Crystal & Space group & System & Theory & Remark & Result \\
\hline
Tl2ZrBr6 & - & (001)-oriented film, roughly 12 angstroms thick, using the ordered phase's crystallographic axes & N12-SX & - & calculated band gap 3.7 eV \\
Pd6Ag5Bi & Cmmm & - & r²SCAN+rVV10 & - & volume 16 Å³/atom \\
Fe6Co & #166 & (0001)-oriented surface, 11.3 Å thick film & HISS & - & calculated band gap 0.0 eV \\
V4WRu & #65 & (100)-oriented surface, 10.5 Å thick film & HSE06 & doubtful: it includes the strain energy of another functional's geometry & surface energy 3.3 J/m2 \\
GdCo2Si2 & #139 & neutral Co antisite on the Gd site (CoGd), cell size N_atoms = 40 & r2SCAN & - & density of states within about 0.4 eV of the Fermi level 0.496 states/eV per atom; spin polarisation near the Fermi level 7.09 %; net spin moment of the cell 6.625 μB; largest spin moment on one atom 7.169 μB \\
BaCeN2 & #194 & (11-20)-oriented surface, 5.5 Å thick film & HSE06 & - & mean distance to the nearest neighbour 2.279 Å; distance between the film's outermost nuclei 4.913 Å; shortest distance between two atoms 2.150 Å \\
Sc6WSb2 & #189 & (10-10)-oriented surface, 6.5 Å thick film & MACE-MPA-0 (machine-learned potential) & - & surface energy 1.0 J/m2 \\
PbSnSSe & #8 & (010)-oriented surface, 12.6 Å thick film & LDA & - & ionization energy 4.9 eV \\
Cd4HgS3Te2 & #8 & - & PET-OMat-S (machine-learned potential) & - & volume 30 Å³/atom \\
TaPt5 & #65 & - & r2SCAN & - & formation energy -0.6 eV/atom \\
Ti5Rh3 & #229 & Co dopant on a Rh site (CoRh), on 1 of 12 sublattice sites & r2SCAN & - & density of states within about 0.4 eV of the Fermi level 1.060 states/eV per atom \\
Rb2NaLiTe2 & #115 & neutral Na antisite on the Li site (NaLi), cell size N_atoms = 24 & HSE06 & - & calculated widest gap near the Fermi level 2.917 eV; calculated gap between filled and empty levels 2.917 eV \\
wurtzite SiC & - & vanadium dopant on a Si site, on 1 of 18 sublattice sites & PET-OMat-S (machine-learned potential) & - & substitution energy 1.9 eV \\
SnGeSe2S & #4 & - & r²SCAN-L & doubtful: it includes the strain energy of another functional's geometry & energy of mixing from SnGeSe3 and SnGeS3 in the P21/c structure 4.351 meV/atom \\
Nb2CuSi2 & #71 & (100)-oriented surface, 5.5 Å thick film & PBEsol & - & density of states within about 0.2 eV of the Fermi level 1.132 states/eV per atom \\
CsKOs2F12 & #166 & - & SevenNet-0 (machine-learned potential) & - & elastic constant C44 5.23 GPa; highest zone-centre vibration of the computed cell 616.2 cm⁻¹; energy of mixing from CsOsF6 and KOsF6 in the R-3m structure -0.336 meV/atom; Poisson's ratio (Hill average) 0.328; longitudinal speed of sound in a polycrystal 2.366 km/s; transverse speed of sound in a polycrystal 1.198 km/s \\
Sc2PdCu & #123 & neutral vacant Sc site (VSc), cell size N_atoms = 32 & r2SCAN & - & mean outward shift of the defect site's first shell of neighbours 0.148 Å; largest shift of a host atom 0.177 Å \\
YNiO3 & Pnma & - & r²SCAN+rVV10 & - & net magnetic moment 0.2 μB/atom \\
Ti5Ge3 & P63/mcm & Cd substituting for Ge, 1 in 12 & r²SCAN+SOC & - & density of states within about 0.4 eV of the Fermi level 0.690 states/eV per atom \\
HfTiCu & #107 & (110)-oriented surface, 10.7 Å thick film & HSE06 & doubtful: it includes the strain energy of another functional's geometry & surface energy 2.1 J/m2 \\
Sc2Ni2Pd2ZnCd & P-4m2 & - & r2SCAN & - & volume 15 Å³/atom \\
SnGeSi & #164 & - & LDA & - & density of states within about 0.4 eV of the Fermi level 0.237 states/eV per atom \\
In4GaPSb4 & Cm & (010) surface, 8.9 Å film & r2SCAN & - & mean distance to the nearest neighbour 2.644 Å; distance between the film's outermost nuclei 7.601 Å; shortest distance between two atoms 2.527 Å \\
ordered Mg3In0.5Al0.5 & #123 & neutral vacant Mg site (VMg) (next to 4 Al and 8 Mg), cell size N_atoms = 32 & HLE17 & - & density of states within about 0.4 eV of the Fermi level 0.429 states/eV per atom \\